Simulation summary

Compound & Space group & Case & Theory & Remark & Result \\
\hline
the gas-phase dissociative electron attachment e⁻ + AsH(tBu) → As(tBu)⁻ + H & - & - & r²SCAN-D4//ωB97X-D3(BJ) & not checked against measurements & 0 K thermochemical limit for the reaction 2.01 eV \\
the gas-phase dissociative ionization e⁻ + AlF2Br → AlFBr⁺ + F + 2 e⁻ & - & - & CCSD(T)//ωB97X-D3(BJ) & not checked against measurements & 0 K thermochemical limit for the reaction 14.66 eV \\
gas-phase reaction Si(NMe2)3(hmds) → Si(NMe2)3 + hmds & - & hmds: bis(trimethylsilyl)amido & PBE0-D3(BJ) & not checked against measurements & BDE_298 456.0 kJ mol⁻¹; reaction entropy at a temperature of 298 K and a pressure of 1 bar 271 J/(mol K) \\
interstitial C at the Σ75 (3 -4 0)/(2 -11 10) 52.2° asymmetric grain boundary in CsCl-type NiAl & - & site ranked 35 of 108 from the most stable by a learned potential, 0.81 solute atoms per nm² & LAK + Landauer transport & the same calculation in r2SCAN missed its lab check on pure metals' clean boundaries; may depend on the cell's size; may not be converged & Δγ$_{GB}$ (specific resistance change from the clean GB) 0.092 fΩ m²; area-normalized resistance 0.870 fΩ m²; electron reflection coefficient R (mean), (3 -4 0) side incidence 47.0 %; electron reflection coefficient R (mean), (2 -11 10) side incidence 47.6 %; ballistic Landauer conductance per unit area 0.5430 ×10¹⁵ S/m² \\
monoclinic IGZO & P2/m & tin–vacancy defect pair (SnIn–VO), with its cations ordered, on the In site with 6 O neighbours at a mean 2.19 Å and the O site with 1 Ga + 3 In neighbours at a mean 2.15 Å, net spin 0 μB at charge +3 and 1 μB at charge +2, in a metastable form at charge +2 & HISS & one charge is never the lowest (negative U); the pair isn't bound at some charges; one vibration describes it poorly; such barriers missed their lab check, and real ones can be far lower & classical hole capture barrier at charge +2 from the configuration coordinate diagram 1.24 eV \\
single adatom of Mo on Co(0001) with one quarter of its top-layer sites taken by Mg & - & - & RPBE & the added element's arrangement is assumed & nearest Co neighbor distance in the transition-state geometry of the most favorable hop 2.15 angstrom; height above the topmost atom of the clean surface at the saddle point of the lowest-barrier hop 1.03 angstrom; atoms-in-molecules (AIM) charge at the saddle point of the minimum-barrier hop -0.32 e; adatom local spin magnetic moment, magnitude, by Hirshfeld analysis at the saddle of the minimum-barrier hop 2.22 Bohr magnetons \\
indium zinc oxide (amorphous, 1 In per 5 Zn) & - & Zn atom (bonded to 3 O; to 4 O without the defect; 3.56 Å from the defect) at an O vacancy holding one H (charge -1; as H on metal; the missing O was bonded to 4 Zn; nearest metals Zn at 1.8 Å, Zn at 1.9 Å, Zn at 2.1 Å, Zn at 2.7 Å and Zn at 3.1 Å) & r2SCAN meta-GGA & such values missed their lab check; a learned potential made the glass; it may ionize in a larger cell; metals trap two of the electrons, and in HSE06 such forms are almost never as stable as charge +1 & zinc-67 quadrupolar coupling C_Q 43.5 MHz; η$_{Q}$ 0.13 \\
product complex of the gas-phase reaction Mo(N(CH3)2)4 + SiH3NHSiH3 → Mo(N(SiH3)2)(N(CH3)2)3 + HN(CH3)2 & - & singlet; second reactant: a molecular model of an imide bridge; surface modeled: silicon nitride & ωB97X-D3(BJ) & - & S − S(separated reactants) at 298 K and 1 bar -201.9 J/(mol K); Mo–Si bond length (additional bond between the reactants) 3.19 angstrom; Mayer bond order for the additional inter-reactant Mo-Si bond 0.12; Hirshfeld partial charge summed over the first reactant's atoms 0.24 e \\
hydrogen-passivated silicon (111) surface & - & reaction H* + H* → H2(g) (recombinative desorption) at two neighbouring top atoms (Si-H and Ge-H), 1.15 nm² cell & HSE06-D3(BJ)//r²SCAN+rVV10 & r2SCAN+rVV10 missed its lab check on barriers & activation energy 2.16 eV; reverse activation energy from the adsorbed products 0.15 eV; energetic span δE, max(E$_{j}$ − E$_{i}$) with state j after state i, desorption included 2.16 eV \\
H + Na system (two neutral atoms in free space) & - & lowest electronic state found, relative to the separate atoms & scalar-relativistic CCSD(T) & not checked against measurements & interatomic potential energy U(r) at r = 0.6 Å 20.86 eV; interatomic potential energy U(r) at r = 0.7 Å 14.17 eV; interatomic potential energy U(r) at r = 0.8 Å 9.749 eV; interatomic potential energy U(r) at r = 0.9 Å 6.479 eV; interatomic potential energy U(r) at r = 1 Å 3.995 eV; interatomic potential energy U(r) at r = 1.1 Å 2.128 eV \\
gaseous Ir(acac)2⁻ & - & singlet, anion of: bis(acetylacetonato)iridium & ωB97X-D3(BJ) & - & ZPVE 6.171 eV \\
O-covered Ir(111) (0.25 ML, fcc sites, 2×2) & - & C atom (bonded to 3 H and C; 2.7 Å above the adsorbate-free surface's top heavy atom) of intact adsorbed Ru(EtCp)2, coverage 0.98 per nm² & r²SCAN+rVV10 & partly dissociated, with a bond stretched by over 18% & bonded C–H distance 1.09 angstrom; bonded C–C distance 1.53 angstrom \\
SiHCl$_{3}$* → SiCl$_{3}$* + H* on the Si-terminated C54-TiSi$_{2}$(111) surface & - & - & r²SCAN+rVV10//rev-vdW-DF2 & the same calculation in rev-vdW-DF2 missed its lab check; an adsorbed state has a lower form, perhaps behind a barrier; a pose with a barely broken bond is lower; an earlier saddle may be higher; only an estimate, as no saddle converged; the top lies below the separated reactants or products & forward activation barrier from the adsorbed reactant -0.02 eV \\
adsorbed oxygen atom on a ruthenium (0001) surface already carrying 1.9 cyclopentadienyl ligands per square nanometer & - & 1.59 nm² cell & r²SCAN+rVV10//rev-vdW-DF2 & the same calculation in rev-vdW-DF2 missed its lab check on clean surfaces; the clean surface's cell may differ in width & adsorption energy relative to that on the clean surface (positive = destabilized) 0.08 eV \\
GaP(001) 2×2 surface under H coverage & - & neutral As atom on P's site, one H on each dimer, 1.18 nm² cell & r²SCAN+rVV10 & - & mean length of the As atom's bonds to the host (in the top atomic layer (a covered site)) 2.45 Å; mean length of the As atom's bonds to the host (in the top atomic layer (a threefold site next to one anion)) 2.43 Å; average As–host bond length for As in the third atomic layer 2.47 angstrom; mean length of the As atom's bonds to the host (in the fifth atomic layer) 2.42 Å; mean length of the As atom's bonds to the host (in the seventh atomic layer) 2.43 Å; mean length of the As atom's bonds to the host (in the ninth atomic layer) 2.42 Å \\
hydrogen-passivated germanium (110) surface & - & reaction Si3H8(g) + H* → Si2H5* + SiH4(g) (exchange with a surface group; the molecule's Si atom gives one of its own H atoms to the leaving group, and takes the surface's) at a surface Ge atom, 1.36 nm² cell & r²SCAN+rVV10 & - & transition-state interatomic distance of the Si–Ge bond made in the reaction 3.29 angstrom; distance between Si and H at the transition state, the shorter of two bonds the reaction forms 1.57 angstrom; TS bond distance Si-H, longer of the two bonds formed in the reaction 2.12 angstrom; TS bond length of the Si–Si bond that is cleaved 2.89 angstrom; d(Si–H) at the TS (bond cleaved) 1.76 angstrom; d(Ge–H) at the TS (bond cleaved) 1.58 angstrom \\
zinc oxide & - & sodium–hydrogen defect pair (Na$_\text{Zn}$–H$_\text{i}$), charge 0, Cs symmetry, local vibrational mode: the 2nd highest of 4, a bend or wag of H across its bond to O & r2SCAN meta-GGA & - & harmonic frequency shift on replacing the defect's hydrogen with deuterium -241.5 cm^-1; H/D wavenumber ratio in the harmonic approximation on deuteration of the defect 1.377 \\
polar orthorhombic Hf$_{0.5}$Zr$_{0.5}$O$_{2}$ (space group 29) with cation-site Al at 6.25% and compensating O vacancies on 1.56% of the O sublattice & - & (001) film at +2% biaxial strain, one quasi-random Hf15Zr15Al2O63 cell, single domain, axis 1 the long one and 3 along the polarization as counted from fluorite & DFT-LDA & not checked against measurements & elastic stiffness C$_{11}$ 273 GPa; elastic stiffness C$_{22}$ 366 GPa; elastic stiffness C$_{33}$ 364 GPa; elastic stiffness C$_{23}$ 124 GPa; elastic stiffness C$_{13}$ 95 GPa; elastic stiffness C$_{12}$ 91 GPa \\
short-circuited SrRuO$_{3}$/BaTiO$_{3}$/SrRuO$_{3}$ (001) capacitor with a tetragonal P4mm film and RuO$_{2}$-terminated electrodes & - & 17 cation planes thick, ending in BaO, cubic perovskite SrRuO3 strained to fit the film, abrupt single-domain model, with Ca in place of all the outermost cations at its top interface, polarized toward the top interface, planes counted from the interface that the polarization points away from & r²SCAN+rVV10 & not checked against measurements & out-of-plane polar shift between the cation and anion sublattices at cation layer 13 0.08 angstrom; out-of-plane polar shift between the cation and anion sublattices at cation layer 14 0.09 angstrom; out-of-plane polar shift between the cation and anion sublattices at cation layer 15 0.09 angstrom; out-of-plane polar shift between the cation and anion sublattices at cation layer 16 0.04 angstrom; out-of-plane polar shift between the cation and anion sublattices at cation layer 17 0.08 angstrom \\
amorphous mixed oxide of indium, gallium and zinc in the atomic proportions 1:2:1 & - & O atom (bonded to 1 In, 1 Ga and 1 Zn; 2.85 Å from the defect) at interstitial H (charge -1; as H on metal; nearest metals Ga at 1.7 Å, Zn at 1.7 Å, Ga at 2.5 Å, Zn at 2.7 Å and Ga at 3.0 Å) & HSE06 on r²SCAN geometries & such values missed their lab check; a learned potential made the glass; usually not the lowest form at this charge; includes a lasting rearrangement of the glass & NQCC C_Q for ¹⁷O 6.13 MHz \\
Al(CH$_{3}$)$_{2}$I adspecies on the Al termination of Al$_{3}$Ti(110) & - & - & r²SCAN+rVV10//rev-vdW-DF2 & the same calculation in rev-vdW-DF2 missed its lab check; an adsorbate has partly split; some starts fell apart, so it may be short-lived & adsorbate binding energy (negative = attractive) -1.37 eV; formation energy taking Al(s), CH$_{4}$(g), HI(g) and H$_{2}$(g) as the reference states -1.04 eV \\
B2 TiRh & Pm-3m & - & LAK & not checked against measurements; the lattice has imaginary phonons at 295 K in one or more functionals & specific Sharvin conductance, (001) plane 1.36 ×10¹⁵ S/m²; specific Sharvin conductance, (110) plane 1.38 ×10¹⁵ S/m²; specific Sharvin conductance, (111) plane 1.40 ×10¹⁵ S/m²; average Sharvin conductance per unit area over all plane orientations 1.38 ×10¹⁵ S/m² \\
short-circuited SrRuO$_{3}$/PbTiO$_{3}$/SrRuO$_{3}$ (001) capacitor with a tetragonal P4mm film and SrO-terminated electrodes & - & 17 cation planes thick, ending in TiO2, cubic perovskite SrRuO3 strained to fit the film, abrupt single-domain model, with Zr in place of all the outermost cations at its top interface, polarized away from the top interface, planes counted from the interface that the polarization points away from & r²SCAN+rVV10 & not checked against measurements & out-of-plane polar shift between the cation and anion sublattices at cation layer 13 0.25 angstrom; out-of-plane polar shift between the cation and anion sublattices at cation layer 14 0.31 angstrom; out-of-plane polar shift between the cation and anion sublattices at cation layer 15 0.24 angstrom; out-of-plane polar shift between the cation and anion sublattices at cation layer 16 0.29 angstrom; out-of-plane polar shift between the cation and anion sublattices at cation layer 17 0.19 angstrom \\
bare m-HfO$_{2}$(-111) surface & - & C atom (in C5H7O2; bonded to 3 H and C; one of 2 alike) of reacted acetylacetone (enol) (split into C5H7O2 (on Hf) and H (on O)), coverage 0.76 per nm² & HSE06 ΔSCF on r²SCAN+rVV10 geometries & its lab check passed, but had no case like this; other products may be lower & C 1s core ionization energy (relative to the vacuum level of the surface with no adsorbate, calibrated using one experimental peak) 290.30 eV \\
reaction Ta(CH3)3Cl2(g) + Si2Cl6(g) + 11/2 H2(g) → TaSi2(s) + 3 CH4(g) + 8 HCl(g) & - & - & ωB97M(2) with measured sublimation enthalpies and rev-vdW-DF2's formation energy of the solid & the same calculation in ωB97M-V missed its lab check & ΔH_298K for the reaction 1.99 eV \\
hydrogenated amorphous silicon carbonitride (a-SiCN:H, 21 at.% H, Si$_{46}$N$_{32}$C$_{26}$H$_{28}$ cell) & - & reaction Si-N + H2O → Si-OH + H-N of one molecule with one Si-N bond, at one 1.81 Å bond picked as typical, with the attacked Si bonded to 3 N and 1 C, and the leaving N to 3 Si at angles of 113° and 121° to the bond & r²SCAN on r²SCAN+rVV10 geometries & the same calculation in r2SCAN+rVV10 missed its lab check on reaction energies; the glass is a bond-switching model; other bonds change too; this glass's gap and easiest reactions may be those of defects & reaction energy relative to the gas-phase molecule and the pristine glass (negative = exothermic) 1.20 eV \\
freestanding (112)-oriented tetragonal ZrO$_{2}$ (P42/nmc) thin film with a thickness of 8 cation layers & - & indexed on a 3.6 × 3.6 × 5.2 Å cell, 2×1 cell, bare & LDA on r²SCAN+rVV10 geometries & not checked against measurements & parent bulk phase energy with the monoclinic (P21/c) bulk set to zero 54.7 meV per cation \\
magnesium oxide & - & palladium-on-magnesium substitution (PdMg), in its lowest form at each charge & DD-r²SCAN & the supercell may bias an open shell's anisotropy; not checked against measurements & lowest (most negative or least positive) strain derivative of the formation energy among defect orientations, (001) biaxial tension, charge state +1, Fermi level at the valence band maximum -86 meV/%; upper bound over defect orientations of the formation energy change per unit tensile biaxial strain in the (001) plane, charge +1, Fermi level at VBM 15 meV/%; lowest slope of formation energy vs. tensile strain among defect orientations, uniaxial stress along [110], charge +1, Fermi level at the valence band maximum -40 meV/%; upper limit over orientations of the formation energy vs. tensile strain slope, uniaxial stress along [110], charge +1, Fermi energy at the valence band edge 7 meV/% \\
atomic Br adsorbed on bare cubic TaN(100), distorted & - & coverage 0.65 per nm² & r²SCAN+rVV10 & the thin slab distorts; the surface is metastable, as it has a lower form & shortest bond length between an Br atom of the adsorbate and an Ta atom of the surface 2.57 angstrom \\
hydrogenated amorphous silicon carbonitride (a-SiCN:H, 39 at.% H, Si$_{36}$N$_{22}$C$_{28}$H$_{54}$ cell) & - & reaction Si-H + H2S → Si-SH + H2 of one molecule with one Si-H bond, at one 1.5 Å bond picked as typical, with the attacked Si bonded to 1 H, 1 N and 2 C, and the leaving H to 1 Si & PBE0-D3(BJ) on r²SCAN+rVV10 geometries & the same calculation in r2SCAN+rVV10 missed its lab check on reaction energies; the glass is a bond-switching model & E(reacted glass) + E(gas-phase by-product) − E(pristine glass) − E(gas-phase reactant) -0.66 eV \\
4H-silicon carbide & - & platinum-on-carbon substitution (PtC), 4H polytype, quasi-cubic (k) C site, charge +2, no free-carrier scattering, averaged over directions & r²SCAN + T-matrix and Boltzmann transport & this method missed its lab check on dopants that give free carriers; the defect's scattering is probably a little low & defect concentration for a 10% reduction in lattice thermal conductivity at 300 K 1.4e+18 per cm³; defect concentration for a 50% reduction in lattice thermal conductivity at 300 K 2.7e+19 per cm³ \\
gas-phase dissociative electron attachment e⁻ + BH2(OtBu) → BH(OtBu)⁻ + H & - & - & B2GP-PLYP-D3(BJ)//ωB97X-D3(BJ) & not checked against measurements & 0 K thermochemical limit for the reaction 4.42 eV \\